Calculated properties

When ordered Ga0.4Al0.6P0.6As0.4 in #44 is calculated with LDA (remark: doubtful), the electron effective mass m* is 0.36 m₀.
We ran PBEsol on cobalt monoboride (CoB) in #62 ((010) biaxial strain, ε = -1.5%) (remark: without LO-TO splitting) and found that its ω_max(Γ) is 693 1/cm.
When Zn4PbGeO8 in #216 is calculated with HSE06, the calculated band-gap energy is 1.81 eV.
When Al4P3As in Amm2 is calculated with optB86b-vdW, the calculated band-gap energy is 1.34 eV.
When TiGeO4 in #65 (uniaxially strained by -0.75% along [001]) is calculated with PET-MAD-S 1.6 (machine-learned potential), the average κL at 300 K is 21.22 W/(m K) and the isotopically pure lattice thermal conductivity κ_pure at 300 K, averaged over x, y and z is 21.59 W/(m K).
We ran LDA (VWN) on cubic perovskite cesium magnesium chloride (remark: doubtful) and found that its hole eff. mass (directional harmonic avg.) is 1.256 m₀.
We ran PBEsol on Al5N2As3 in Imm2 and found that its lowest optical phonon frequency at Γ (imaginary shown as negative) is 86.37 1/cm.
When LaInSc2Te2 in P4mm is calculated with PET-OMAD-S (machine-learned potential), the highest Γ-point phonon frequency of the simulation cell is 261.6 1/cm.
We ran CHGNet 0.3.0+D3(BJ) (machine-learned potential) on ordered Cd0.4Zn0.6S0.4Se0.6 in #44 ((001) biaxial strain, ε = +0.5%) and found that its mean atomic volume is 23.5 A^3/atom.
When VCo3Al2 in P4/mmm (-1.2% uniaxial strain along [001]) is calculated with PBEsol+DMFT, the max. long-lived d moment (PM state) is 0.454 μB, the max. instantaneous d moment is 1.886 μB and the quasiparticle mass renormalisation is 1.646.
We ran HSE06 on KAgCdSeS in #2 and found that its formation energy from the elements is -0.77 eV atom⁻¹.
We ran MS1 on the Ta-Au compound TaAu5 in #12 (at a pressure of 12 GPa) and found that its mean atomic volume is 16.1 A^3/atom.
When SbGaF6 in #148 (keeping the SbAlF6 lattice) is calculated with HSE06, the lowest optical phonon frequency at Γ (imaginary shown as negative) is 92.56 1/cm.
We ran CHGNet 0.3.0+D3(BJ) (machine-learned potential) on chalcopyrite CuGaSe2 in I-42d (+0.8% uniaxial strain along [100]) and found that its lowest optical phonon frequency at Γ (imaginary shown as negative) is 41.11 1/cm.
We ran WC on the cesium potassium zinc phosphide Cs2K2ZnP2 in #166 ((11-20) in-plane biaxial strain of +1.5%, no out-of-plane cell relaxation) and found that its energy difference ΔE with respect to the unstrained lattice is 2.134 meV per atom and its ⟨σ∥⟩ (tension positive) is 0.584 GPa.
We ran PET-OMat-S (machine-learned potential) on Mg2Zn3CdS2Se4 in #1 ((100) biaxial strain, ε = -4.5%) and found that its energy difference ΔE with respect to the unstrained lattice is 32.97 meV per atom and its ⟨σ∥⟩ (tension positive) is -5.023 GPa.
When the manganese gallium carbide Mn3GaC in #221 is calculated with HSE06, the magnetization M is 2.38 μB/atom. Measurements on it find a saturation moment per atom of 0.852 μB (cubic perovskite, ferromagnetic cubic phase).
When the Hf-Fe-Ni compound Hf4FeNi in #123 is calculated with AM05, the density of states within about 0.2 eV of the Fermi energy is 1.075 states/eV per atom.
When MgZrNi2 in P4/mmm is calculated with r2SCAN, the density of states within about 0.2 eV of the Fermi energy is 0.631 states/eV per atom, the mean Fermi velocity ⟨vF⟩ is 4.971 10⁵ m/s, the direction-averaged Drude plasma frequency is 5.464 eV, the bare in-plane plasma frequency ωp,ab is 5.373 eV, the Drude ħω_p (c-axis component) is 5.641 eV and the bulk resistivity × MFP, directional mean is 8.863 10⁻¹⁶ Ω m².
We ran r2SCAN on the Sr-Cu-Zn compound Sr2CuZn in #160 and found that its density ρ is 3.849 g/cm^3, its average nearest-neighbour interatomic distance is 2.887 Å, its lattice parameter along the a axis is 4.355 Å, its c is 23.97 Å and its avg. NN distance at the Cu site (3 neighbors) is 2.514 Å.
We ran PBEsol on Ba2Ag2S3O in Fmmm and found that its formation energy from the elements is -1.12 eV atom⁻¹.
We ran r2SCAN on the cesium lithium manganese telluride CsLiMnTe2 in #119 (remark: not the ground state) and found that its largest on-site spin moment is 4.554 μB.
When GeSiCSn in Cc (at 5 GPa) is calculated with B3PW91, the calculated band-gap energy is 0.91 eV.
We ran HSE06 on Ag2MgSiO4 in #12 and found that its calculated band-gap energy is 2.35 eV.